First-principles data

When the monoclinic P21/c phase of HfO₂ with 12.5% of its cations replaced by La, one adjacent cation plane after another along the c axis of the polar phase, and 3.12% of its O atoms removed for charge neutrality (stress-free, Hf28La4O62 cell) is calculated with HSE06 hybrid DFT (remark: not checked against measurements), the orientationally averaged ε_∞ is 4.22.
When m-phase HfO₂ (P21/c) containing strontium at 3.12% and niobium at 6.25% of all cations (stress-free, one quasi-random Hf29Nb2SrO64 cell) is calculated with DFT-LDA (remark: not checked against measurements), the orientationally averaged ε_∞ is 5.10.
We ran DFT-LDA on HfO₂ in the tetragonal P42/nmc phase with 12.5% scandium and 6.25% molybdenum substitution on the cation sublattice (stress-free, one quasi-random Hf26Sc4Mo2O64 cell) (remark: not checked against measurements; the tetragonal cell is distorted, and is tetragonal only on average) and found that its orientationally averaged ε_∞ is 5.40.
We ran r2SCAN meta-GGA on m-phase HfO₂ (P21/c) containing magnesium at 6.25% and molybdenum at 6.25% of all cations (stress-free, one quasi-random Hf28Mg2Mo2O64 cell) (remark: not checked against measurements) and found that its orientationally averaged ε_∞ is 4.76.